[r2SCAN] Zn₃Cd₃Se₅Te in C2/m, no. 12: mean distance from the Cd site to its 6 nearest neighbours = 2.840 Å
[r2SCAN] CdPb₂Sn₃Te₅Se in Cm, no. 8: mean distance from the Cd site to its 6 nearest neighbours = 3.153 Å
[PBEsol] Sn₄Cd₃PbSe₂Te₆ in Pm, no. 6: mean distance from the Cd site to its 6 nearest neighbours = 3.003 Å
[r2SCAN] Cd4SSe2Te in P2/m: mean distance from the Cd site to its 6 nearest neighbours = 2.870 Å
[PBEsol] CdSnSTe in P2₁/m, no. 11: mean distance from the Cd site to its 6 nearest neighbours = 2.863 Å
[r2SCAN] Ba₂SrCdTe₄ in P2/m, no. 10: mean distance from the Cd site to its 6 nearest neighbours = 3.212 Å
[PBEsol] CdPb₂SnS₄ in C2/m, no. 12: mean distance from the Cd site to its 6 nearest neighbours = 2.749 Å